Calculated properties

otherwise clean GaAs(111)A-2×2, reaction H2(g) + CH3* → H* + CH4(g) (exchange with a surface group; the molecule's H atom bonds to the surface group's C atom, and the rest of the molecule stays on the surface) at a surface Ga atom, a neighbouring As bears H, 1.66 nm² cell by r2SCAN+rVV10 (remark: not checked against measurements) → adsorption energy before reaction, E(adsorbed) − E(separated) -0.06 eV, reaction energy from separated reactants to separated products -0.33 eV, reaction energy ΔE, separated reactants → adsorbed products (before desorption) -0.48 eV, desorption energy of the volatile product 0.15 eV
α-cristobalite SiO2(101) with 4.9 single silanols per nm², reaction O-Ta(NMe2)4* + O3 → O-Ta(NMe2)3(NMeCH2-OOOH)* (oxidant's insertion; following O-H* + Ta(NMe2)5 → O-Ta(NMe2)4* + HNMe2; the grafted Ta is bonded to one O of the surface), 1.63 nm² cell by rev-vdW-DF2//r2SCAN+rVV10 (remark: not checked against measurements; an electron probably moves on adsorption; the surface has already gained unpaired spins) → adsorption energy before reaction, E(adsorbed) − E(separated) -1.36 eV
Ge(001)-(2×1):H, reaction Si3H8(g) + H* → Si2H5* + SiH4(g) (exchange with a surface group; the molecule's Si atom gives one of its own H atoms to the leaving group, and takes the surface's) at a surface Ge atom, 2.56 nm² supercell by ωB97M-V//r2SCAN+rVV10 with a CCSD(T) cluster correction (remark: not checked against measurements) → adsorption energy before reaction, E(adsorbed) − E(separated) -0.61 eV, reaction energy from separated reactants to separated products -0.64 eV, reaction energy ΔE, separated reactants → adsorbed products (before desorption) -0.88 eV, desorption energy of the volatile product 0.24 eV
bare monoclinic ZrO2(001), etch step CH3Cl(g) → CH3 (on 1 O) + Cl (on 2 Zr) (CH3Cl breaking its C-Cl bond), 1.07 nm² cell by rev-vdW-DF2//r2SCAN+rVV10 (remark: not checked against measurements; the surface is metastable, as it has a lower form) → E_ads of the reactant prior to reaction (more negative = stronger binding) -0.73 eV, reaction energy from the separated reactants to the product -1.73 eV
Si0.5Ge0.5(100)-(2×1) with one Cl per dimer atom, etch step (*Ge)2(*GeCl)SiCl + Cl(g) → (*Ge)(*GeCl)SiCl2 + *Ge• (Cl• breaking the Si-Ge back bond, from the Si side), bonded neighbors of one Si in the initial state: Cl (2.04 Å), Ge (2.38 Å), Ge (2.39 Å), Ge (2.46 Å), lateral cell area 1.22 nm² by r2SCAN+rVV10 (remark: not checked against measurements; one random arrangement of the alloy; without the halogen atom's spin-orbit coupling) → E_ads of the reactant prior to reaction (more negative = stronger binding) -0.31 eV
adsorbate-free AlAs(110), reaction SbH3(g) → SbH2* + H* (dissociative adsorption; SbH2 goes to the Al atom and H to the As atom) at two bonded surface atoms (bare Al and bare As), cell area 1.36 nm² by HSE06-D3(BJ)//r2SCAN+rVV10 (remark: not checked against measurements) → E(pre-reaction complex) − E(surface) − E(gas-phase reactant) -1.01 eV, reaction energy relative to the separated reactants -0.62 eV, reaction energy referenced to the separated reactants, for the most favorable site found -1.36 eV
ScF3(100) at its fivefold site, ligand transfer F* + AlCl(CH3)2 → Cl* + AlF(CH3)2, which hands Cl to a top Sc atom (originally bonded to 5 F; already with 2 Cl in place of as many F), 1.62 nm² supercell by r2SCAN+rVV10 (remark: not checked against measurements) → E_ads of the reactant prior to reaction (more negative = stronger binding) -2.40 eV
Si(111) with every top Si atom bearing a single Cl, etch step (*Si)2SiCl2 + Cl(g) → (*Si)SiCl3 + *Si• (Cl• breaking the Si-Si back bond; once the site has reacted with 1 Cl2), 1.15 nm² supercell by rev-vdW-DF2//r2SCAN+rVV10 (remark: not checked against measurements; an adsorbed atom starts beneath the surface; includes the strain of a crowded layer; without the halogen atom's spin-orbit coupling) → E_ads of the reactant prior to reaction (more negative = stronger binding) -0.52 eV
adsorbate-free AlN(11-20), reaction PH3(g) → PH2* + H* (dissociative adsorption; PH2 goes to the Al atom and H to the N atom) at two bonded surface atoms (bare Al and bare N), cell area 1.07 nm² by RPBE//r2SCAN+rVV10 (remark: not checked against measurements) → E(pre-reaction complex) − E(surface) − E(gas-phase reactant) -0.45 eV, reaction energy relative to the separated reactants -0.77 eV
β-ZrF4(100) with one additional formula unit of ZrF4, ligand transfer F* + B(CH3)3 → CH3* + BF(CH3)2, which hands CH3 to the added Zr atom (originally bonded to 6 F), 1.54 nm² supercell by RPBE//r2SCAN+rVV10 (remark: not checked against measurements) → E_ads of the reactant prior to reaction (more negative = stronger binding) 0.31 eV, reaction energy from the separated reactants to the separated products 0.90 eV, reaction energy before product desorption, relative to the separated reactants 0.93 eV, energy to desorb the gaseous product -0.03 eV
(0001) LaF3, ligand transfer F* + Al(CH3)3 → CH3* + AlF(CH3)2, which hands CH3 to a top La atom (originally bonded to 9 F; already with 2 CH3 in place of as many F), 1.33 nm² supercell by HSE06-D3(BJ)//r2SCAN+rVV10 (remark: not checked against measurements) → E_ads of the reactant prior to reaction (more negative = stronger binding) -1.64 eV, reaction energy before product desorption, relative to the separated reactants -0.38 eV
(10-10) LaCl3, ligand transfer Cl* + Al(CH3)3 → CH3* + AlCl(CH3)2, which hands CH3 to a top La atom (originally bonded to 8 Cl), 1.96 nm² supercell by rev-vdW-DF2//r2SCAN+rVV10 (remark: not checked against measurements) → E_ads of the reactant prior to reaction (more negative = stronger binding) -0.82 eV, reaction energy from the separated reactants to the separated products 0.99 eV, reaction energy before product desorption, relative to the separated reactants 0.53 eV, energy to desorb the gaseous product 0.46 eV
β-Si3N4(0001) with respective NH2 and NH surface densities of 6.0 and 6.0 nm⁻², reaction N-SiHCl2* + H → N-SiCl2* + H2 (hydrogen abstraction by a radical; following N-H* + SiHCl3 → N-SiHCl2* + HCl; the grafted Si is bonded to one NH of the surface), cell area 1.50 nm² by rev-vdW-DF2//r2SCAN+rVV10 (remark: not checked against measurements; no other adsorption site was searched) → E(pre-reaction complex) − E(surface) − E(gas-phase reactant) -0.12 eV
anatase TiO2(001) with a terminal hydroxyl coverage of 4.7 OH/nm², reaction O-H* + SiH2Cl2 → O-SiH2Cl* + HCl (first ligand exchange), 1.28 nm² supercell by HSE06-D3(BJ)//r2SCAN+rVV10 (remark: not checked against measurements; a more strongly bound state lies off this path) → adsorption energy before reaction, E(adsorbed) − E(separated) -0.57 eV
otherwise clean InP(111)A (2×2), reaction AsH3(g) + CH3* → AsH2* + CH4(g) (exchange with a surface group; the molecule's H atom bonds to the surface group's C atom, and the rest of the molecule stays on the surface) at a surface In atom, P-H at a neighbouring site, 1.80 nm² periodic surface cell by HSE06-D3(BJ)//r2SCAN+rVV10 (remark: not checked against measurements) → adsorption energy before reaction, E(adsorbed) − E(separated) -0.59 eV, reaction energy from separated reactants to separated products -1.25 eV, reaction energy ΔE, separated reactants → adsorbed products (before desorption) -1.45 eV, desorption energy of the volatile product 0.20 eV
fluorinated α-Al2O3(0001), with 10.2 F per nm², ligand transfer F* + SiHCl(CH3)2 → H* + SiFCl(CH3)2, which hands H to a top Al atom (originally bonded to 2 O and 2 F), 1.37 nm² cell by RPBE//r2SCAN+rVV10 (remark: not checked against measurements; the starting site has a lower form) → E_ads of the reactant prior to reaction (more negative = stronger binding) 0.22 eV, reaction energy from the separated reactants to the separated products 0.27 eV, reaction energy before product desorption, relative to the separated reactants 0.54 eV, energy to desorb the gaseous product -0.27 eV
aminated monoclinic HfO2(001), with 3.8 bridging NH2 and 3.8 bridging OH per nm², reaction N-H* + ZnEt2 → N-ZnEt* + C2H6 (first ligand exchange), cell area 1.06 nm² by rev-vdW-DF2//r2SCAN+rVV10 (remark: not checked against measurements) → E(pre-reaction complex) − E(surface) − E(gas-phase reactant) -0.82 eV, reaction energy from separated reactants to separated products -0.85 eV, reaction energy from separated reactants to separated products at the most favorable site found -0.95 eV, ΔE (separated reactants → adsorbed products, before desorption) -0.96 eV, energy of desorption of the volatile reaction product 0.11 eV
diamond(001)-2x1, H-covered except at the site, reaction C2H2(g) → C2H2* (addition to dangling bonds; one C atom bonds to the bare site) at a bare C atom, C-H at a neighbouring site, 1.01 nm² periodic surface cell by ωB97M-V//r2SCAN+rVV10 with a CCSD(T) cluster correction (remark: not checked against measurements) → adsorption energy before reaction, E(adsorbed) − E(separated) -0.24 eV, reaction energy relative to the separated reactants -1.42 eV
H/InN(0001), with the reaction site excluded from the H coverage, reaction In(CH3)3(g) + NH2* → NH(In(CH3)2)* + CH4(g) (exchange with a surface group; the two bonds swap partners) at a surface In atom, 75% H coverage of the top-layer atoms, H bonded to a neighbouring In, lateral cell area 1.30 nm² by RPBE//r2SCAN+rVV10 (remark: not checked against measurements; the surface rearranged as it relaxed) → adsorption energy before reaction, E(adsorbed) − E(separated) 0.20 eV
fluorinated bixbyite In2O3(111), F areal density 3.4 × 10¹⁴ cm⁻², ligand transfer F* + AlCl(CH3)2 → Cl* + AlF(CH3)2, which hands Cl to a top In atom (originally bonded to 3 O and 3 F), 1.78 nm² supercell by ωB97M-V//r2SCAN+rVV10 (remark: not checked against measurements; the reagent may bind far more strongly at the surface's O) → E_ads of the reactant prior to reaction (more negative = stronger binding) -2.38 eV
unpassivated In0.5Ga0.5As(110) surface, etch step HF(g) → F (on 1 Ga) + H (on 1 As) (HF splitting its H-F bond, starting over Ga and As), cell area 1.46 nm² by r2SCAN+rVV10 (remark: not checked against measurements; the alloy is an ordered stand-in) → E_ads = E(surface + reactant) − E(surface) − E(reactant) -0.59 eV, reaction energy from separated reactants to product -0.71 eV, ΔE_min of the same dissociation, separated reactants → lowest product found, any bonding -0.93 eV
fluorinated wurtzite ZnO(10-10), with 11.9 F per nm², etch step HBr(g) → Br (on 2 Zn) + H (on 1 O), with the surface's O-Zn formed, and F-Zn and O-Zn parted (HBr splitting its H-Br bond, starting over Zn and O), 1.34 nm² cell by RPBE//r2SCAN+rVV10 (remark: not checked against measurements; the surface is metastable, as it has a lower form) → E_ads = E(surface + reactant) − E(surface) − E(reactant) 0.23 eV, reaction energy from separated reactants to product -0.59 eV
4H-SiC(0001) surface with each topmost Si atom terminated by one H atom, etch step (*C)3Si• + BCl3(g) → (*C)3SiCl + BCl2(g) (the dangling bond taking Cl from BCl3), cell area 0.98 nm² by r2SCAN+rVV10 (remark: not checked against measurements; on the hexagonally stacked one of this polytype's two terraces) → E_ads = E(surface + reactant) − E(surface) − E(reactant) -0.30 eV, reaction energy from separated reactants to separated products 0.18 eV, energy of the adsorbed products relative to the separated reactants -0.07 eV, E_des of the gaseous product 0.25 eV
β-Ga2O3(010), hydroxylated, terminal OH 5.8 nm⁻², bridging OH 5.8 nm⁻², reaction O-In(NMe2)2* + H2O → O-In(NMe2)(OH)* + HNMe2 (co-reactant's ligand exchange; following O-H* + In(NMe2)3 → O-In(NMe2)2* + HNMe2; the grafted In is bonded to one O and two OH of the surface), 1.37 nm² supercell by r2SCAN+rVV10 (remark: not checked against measurements) → adsorption energy before reaction, E(adsorbed) − E(separated) -0.84 eV, reaction energy at the most stable site found, from separated reactants to separated products -0.70 eV, reaction energy ΔE, separated reactants → adsorbed products (before desorption) -1.25 eV
hydroxylated rutile SnO2(110), with 4.7 terminal OH and 4.7 bridging OH per nm², reaction O-SnMe(NMe2)2* + H2O → O-SnMe(NMe2)(OH)* + HNMe2 (co-reactant's ligand exchange; following O-H* + SnMe(NMe2)3 → O-SnMe(NMe2)2* + HNMe2; the grafted Sn is bonded to one O and one OH of the surface), 1.29 nm² cell by RPBE//r2SCAN+rVV10 (remark: not checked against measurements; sensitive to the slab's thickness) → adsorption energy before reaction, E(adsorbed) − E(separated) -0.27 eV, reaction energy from separated reactants to separated products -0.96 eV
bare (100) facet of NiO, etch step NF3(g) → F (on 1 Ni) + NF2 (on 1 Ni) (NF3 breaking its N-F bond), 1.38 nm² supercell by RPBE//r2SCAN+rVV10 (remark: not checked against measurements; no Hubbard U) → E_ads of the reactant prior to reaction (more negative = stronger binding) 0.20 eV, reaction energy from the separated reactants to the product -0.97 eV
adsorbate-free GaP(110), reaction SbH3(g) → SbH2* + H* (dissociative adsorption; SbH2 goes to the Ga atom and H to the P atom) at two bonded surface atoms (bare Ga and bare P), cell area 1.25 nm² by HSE06-D3(BJ)//r2SCAN+rVV10 (remark: not checked against measurements) → E(pre-reaction complex) − E(surface) − E(gas-phase reactant) -0.95 eV, reaction energy relative to the separated reactants -1.36 eV
otherwise unpassivated GaN(10-10) surface, reaction NH3(g) + Cl* → NH2* + HCl(g) (exchange with a surface group; the molecule's H atom bonds to the surface group's Cl atom, and the rest of the molecule stays on the surface) at a surface Ga atom, N-H at a neighbouring site, 1.32 nm² periodic surface cell by ωB97M-V//r2SCAN+rVV10 (remark: not checked against measurements) → adsorption energy before reaction, E(adsorbed) − E(separated) -1.87 eV, reaction energy from separated reactants to separated products 1.51 eV, reaction energy ΔE, separated reactants → adsorbed products (before desorption) 0.88 eV, desorption energy of the volatile product 0.63 eV
(100) HfF4, ligand transfer F* + HCOOH → HCOO* + HF, which hands HCOO to a top Hf atom (originally bonded to 6 F), 1.52 nm² supercell by RPBE//r2SCAN+rVV10 (remark: not checked against measurements) → E_ads of the reactant prior to reaction (more negative = stronger binding) -0.66 eV, reaction energy before product desorption, relative to the separated reactants 0.29 eV, ΔE_rxn (separated reactants → separated products, lowest-energy surface configuration found) 0.35 eV
Ge(001)-(2×1):Cl, reaction H(g) + Cl* → HCl(g) (abstraction by a radical) at a surface Sn atom next to Ge, 2.56 nm² supercell by RPBE//r2SCAN+rVV10 (remark: not checked against measurements) → adsorption energy before reaction, E(adsorbed) − E(separated) 0.07 eV, reaction energy from separated reactants to separated products -1.47 eV, reaction energy ΔE, separated reactants → adsorbed products (before desorption) -1.43 eV, desorption energy of the volatile product -0.03 eV
Ir(111) with a quarter layer of O in fcc hollows (2×2), reaction Ru(EtCp)2 → Ru(EtCp)* + EtCp* (dissociative adsorption), 1.02 nm² supercell by rev-vdW-DF2//r2SCAN+rVV10 (remark: not checked against measurements) → adsorption energy before reaction, E(adsorbed) − E(separated) -1.38 eV, reaction energy relative to the separated reactants -1.05 eV, energy of reaction from isolated reactants to product, at the best site identified -1.52 eV
clean (110) surface of Ta, reaction N2H4 → NHNH2* + H* (dissociative adsorption), 1.23 nm² supercell by r2SCAN+rVV10 (remark: not checked against measurements) → adsorption energy before reaction, E(adsorbed) − E(separated) -1.89 eV, reaction energy relative to the separated reactants -3.92 eV